With DFT (PBE), we obtain for orthorhombic GeSi2O6 (C222, No. 21) ((001) biaxial strain, ε = -1%) a lattice parameter a of 5.116 Å, a b-axis lattice constant of 9.013 Å, a c-axis length of 5.768 Å, a calculated density of 2.807 g/cc, an average distance from each atom to its closest neighbor of 1.635 Å and a smallest first-neighbour distance of oxygen of 1.618 Å.